At the PET-OMATPES (a learned potential) level, the Co Σ5(310) grain boundary with S at interstitial site 1 shows an energy of segregation per defect of -1.90 eV, a grain boundary energy of -0.115 J m-2 and an excess volume of 0.633 angstrom.
According to PET-MAD (a learned potential), a Σ11(113) Mo GB with B inserted interstitially at position 1 has an energy of segregation per defect of -3.04 eV, a grain boundary energy of 0.295 J m-2 and an excess volume of 0.312 angstrom.
According to PET-MAD (a learned potential), a Σ13(510) grain boundary in Mo with C in hole 1 and C for its roomy atom has an energy of segregation per defect of -0.309 eV, a grain boundary energy of 1.29 J m-2 and an excess volume of 0.965 angstrom.
At the LDA (VASP, on a learned potential's structure) level, a (10-15) ruthenium grain boundary (form 2) containing an interstitial sulfur impurity at position 1 shows an energy of segregation per defect of -2.00 eV and a grain boundary energy of 1.14 J m-2.
According to PET-MAD (a learned potential), the Ru (11-23) grain boundary with O segregated to interstitial sites 2 and 3 has an energy of segregation per defect of -1.78 eV, a grain boundary energy of -0.436 J m-2 and an excess volume of 0.704 angstrom.
According to DFT (r2SCAN), the S-doped Cu Σ17(410) grain boundary (dopants at both the spacious and the tight substitutional site) has an energy of segregation per defect of -1.12 eV, an excess volume of 1.57 angstrom and a resistance-area product of 0.8998 fΩ m².
According to PET-MAD (a learned potential), a Σ13(510) grain boundary in W, second form, with Cl in hole 1 has an energy of segregation per defect of -4.66 eV and an excess volume of 0.575 angstrom.
At the PET-MAD (a learned potential) level, the Mo Σ5(310) grain boundary with S at interstitial site 1 shows an energy of segregation per defect of -2.58 eV and an excess volume of 0.748 angstrom.